Computed values

Formula	Symmetry	System	Method	Result
CeOTe	No. 216	-	PBE	wavenumber of the lowest-lying optical phonon at the Brillouin zone centre (negative if imaginary) -133.3 cm⁻¹
ordered In0.25Ga0.75Sb	No. 115	-	PET-OMat-S+D3(BJ) (machine-learned potential)	wavenumber of the lowest-lying optical phonon at the Brillouin zone centre (negative if imaginary) 36.94 cm⁻¹
CaRb2H4	No. 139	(110) in-plane biaxial strain of -1%	PET-MAD-S 1.6 (machine-learned potential)	wavenumber of the lowest-lying optical phonon at the Brillouin zone centre (negative if imaginary) 61.17 cm⁻¹
Sr3BAsO3	No. 194	-	PBE	wavenumber of the lowest-lying optical phonon at the Brillouin zone centre (negative if imaginary) 58.23 cm⁻¹
Bi2YO4Cl	No. 123	under uniaxial strain of +1.5% in the [001] direction	PBE	wavenumber of the lowest-lying optical phonon at the Brillouin zone centre (negative if imaginary) 52.41 cm⁻¹; direction-averaged optical dielectric constant 5.417; polarization-averaged long-wavelength refractive index 2.328
AuSc3N	No. 221	-	LDA	wavenumber of the lowest-lying optical phonon at the Brillouin zone centre (negative if imaginary) 104.9 cm⁻¹
wurtzite CdSe	P63mc	-1.5% uniaxial strain along [0001]	bond-order (force field)	wavenumber of the lowest-lying optical phonon at the Brillouin zone centre (negative if imaginary) 59.64 cm⁻¹
alpha-quartz beryllium difluoride	No. 152	(0001) in-plane biaxial strain of -0.75%	MACE-MPA-0+D3(BJ) (machine-learned potential)	wavenumber of the lowest-lying optical phonon at the Brillouin zone centre (negative if imaginary) 91.84 cm⁻¹
ω-Ta	P6/mmm	-	PET-OMat-S (machine-learned potential)	wavenumber of the lowest-lying optical phonon at the Brillouin zone centre (negative if imaginary) -102.7 cm⁻¹
CeOSe	F-43m	-	PBEsol	wavenumber of the lowest-lying optical phonon at the Brillouin zone centre (negative if imaginary) 58.53 cm⁻¹
L10 NiCu	-	under uniaxial strain of +1% in the [100] direction	MEAM (force field)	wavenumber of the lowest-lying optical phonon at the Brillouin zone centre (negative if imaginary) 186.1 cm⁻¹
PbCuO2	P4mm	-	LDA	wavenumber of the lowest-lying optical phonon at the Brillouin zone centre (negative if imaginary) 133.9 cm⁻¹
MgCdF4	Cmmm	on the lattice of MgZnF4	SevenNet-l3i5 (machine-learned potential)	wavenumber of the lowest-lying optical phonon at the Brillouin zone centre (negative if imaginary) -122.0 cm⁻¹
ordered ZnS0.5Se0.5	No. 115	-	PBEsol	wavenumber of the lowest-lying optical phonon at the Brillouin zone centre (negative if imaginary) 77.99 cm⁻¹; direction-averaged optical dielectric constant 6.735
SnSSe	-	atomically thin sheet	PBE	wavenumber of the lowest-lying optical phonon at the Brillouin zone centre (negative if imaginary) -102.1 cm⁻¹
Cu4InGa3O8	C2/m	-	MACE-MPA-0 (machine-learned potential)	wavenumber of the lowest-lying optical phonon at the Brillouin zone centre (negative if imaginary) 43.87 cm⁻¹